First-principles data

Calculations on TiIrBi [F-43m] (at 2 GPa) with vdW-DF-C09 yield an average volume per atom of 20.2 Å³ per atom.